I41/amd Sn(100) on Fddd Ag2SO4(011) by r2SCAN+rVV10 (remark: this method failed a lab check: work of separation) → interface separation energy 0.91 J m-2
CdF2(111)/InVO4(010) interface by r2SCAN+rVV10 → interface separation energy 1.35 J m-2, shortest distance across the interface 2.04 Å, interface dipole (ID) -1.88 eV
Pb(111) on N-ended Ta2N(11−21) (ε-Fe2N structure) by r2SCAN+rVV10 → work of interfacial separation per unit area 0.94 J m-2, work of adhesion (lesser of the work of separation and twice the metal surface energy) 0.93 J m-2, contact angle θ 0 deg, interfacial spacing d 2.08 Å
Sb2Te(0001)/Cr5B3(112) interface by r2SCAN+rVV10 → interface separation energy 2.76 J m-2, shortest distance across the interface 2.51 Å, contact potential difference (CPD) -0.59 eV
Mn3Ga(112)/NiF2(101) interface by r2SCAN+rVV10 (remark: this method failed a lab check: work of separation) → interface separation energy 1.42 J m-2
HfGeTe4(010)/CsO(011) interface by r2SCAN+rVV10 → interface separation energy 0.26 J m-2, shortest distance across the interface 3.65 Å, interface dipole (ID) 2.63 eV
AlAs(111)A/InP(111)B interface, coincidence cell 3 by r2SCAN+rVV10 → interface separation work (W_sep) 2.61 J m-2, minimum film–substrate interatomic distance 2.36 Å, interfacial dipole step Δ_dip -0.44 eV
Na(110) coating on Ta-ended tungsten carbide-structured TaN(10−11) by r2SCAN+rVV10 → work of interfacial separation per unit area 1.37 J m-2, work of adhesion (lesser of the work of separation and twice the metal surface energy) 0.53 J m-2, contact angle θ 0 deg, interfacial spacing d 2.79 Å